First-principles data

[HSE] Al5As4Bi (space group I-4): bulk modulus K = 69 GPa